When Zn2CdSeTe2 (I-4m2, tetragonal) is calculated with HSEsol, the electron effective mass is 0.10 m_0.
We ran r2SCAN on the Cu_{Co} defect in Co3Rh3Mo2 (P-6m2, hexagonal) (1 in 9) and found that its ΔE_sub is 0.28 eV.
When RhIrBaP2 (I-4m2, tetragonal) is calculated with HISS, the electronic DOS in a window of about ±0.2 eV centered on the Fermi energy is 0.390 states/eV per atom.
When the Zr_{Ir} defect in A15 IrTi3 (Pm-3n, cubic) (1 in 8) is calculated with HSE06, the electronic DOS in a window of about ±0.4 eV centered on the Fermi energy is 0.872 states/eV per atom.
We ran r2SCAN on a (110)-oriented AlCu4Y5 surface (P4/mmm, tetragonal) (7.3 Å film) and found that its electronic DOS in a window of about ±0.2 eV centered on the Fermi energy is 0.781 states/eV per atom.
When Nb8B3C (C2/m, monoclinic) is calculated with PBEsol, the mean atomic volume is 14.3 Å3/atom.
We ran PBEsol on a (100)-oriented In2PtRhBa surface (P4/nmm, tetragonal) (4.6 Å film) and found that its E_surf is 0.85 J/m².
When a neutral F interstitial in RuAgBi2O6 (R3) (30-atom cell, from the pure elements) is calculated with N12 (remark: doubtful: it includes the strain energy of another functional's geometry), the formation enthalpy is -1.57 eV.
We ran PBEsol on Mn substituting for Si in Nb3Si2 (P4/mbm) (1 in 12) and found that its electronic DOS in a window of about ±0.4 eV centered on the Fermi energy is 0.555 states/eV per atom, its spin polarization P close to the Fermi level is -1.81 %, its total magnetic moment per cell is 0.778 Bohr magnetons and its maximum atom-resolved spin moment is 0.766 Bohr magnetons.
When ZnRhRuTi (P4mm, tetragonal) is calculated with PBEsol, the wavenumber of the lowest-lying optical phonon at the Brillouin zone centre (negative if imaginary) is 142.5 1/cm.
When a (11-20)-oriented PdBaSbO6 surface (P312, trigonal) (7.9 Å film) is calculated with mBEEF (remark: doubtful: it includes the strain energy of another functional's geometry), the E_surf is 1.07 J/m².
We ran PBEsol on a (100)-oriented RhZrMg surface (P4/nmm, tetragonal) (6.5 Å film) and found that its E_surf is 1.77 J/m².
When InSc2Se (R-3m, rhombohedral) is calculated with LDA, the computed energy gap is 0.00 eV.
When Zr substituting for Ni in L12 Ni3Sn (Pm-3m) (1 in 24) is calculated with r2SCAN, the electronic DOS in a window of about ±0.4 eV centered on the Fermi energy is 0.627 states/eV per atom.
When the (100) surface of Ir4CuGa3 (I4/mmm) (4.2 Å film) is calculated with r2SCAN, the workfunction is 5.03 eV.
When GaPtCa (P-6m2, hexagonal) is calculated with r2SCAN, the lattice parameter along the a axis is 4.281 Å, the lattice constant c is 4.071 Å, the theoretical density is 7.836 g/cm3, the average nearest-neighbor distance is 2.715 Å and the closest atom–atom distance is 2.471 Å.